| formula | system | method | remark | reaction energy of the ligand's uptake [eV] |
|---|---|---|---|---|
| fluorinated monoclinic HfO2(-111), with 18.3 F per nm² | reaction Hf(CH3COO)2* + F* + CH3COOH(g) → Hf(CH3COO)3* + HF(g) at a top Hf atom (originally bonded to 6 F; already out on the surface, 6.3 Å from its lattice site), in a rebuilt form of the surface, 1.31 nm² cell | RPBE//r²SCAN+rVV10 | not checked against measurements; includes a rearrangement of the surface; the last uptake includes an O atom's return to its site; the surface has many rebuilt forms, and lower ones may exist; the surface is metastable, as it has a lower form | 0.30 |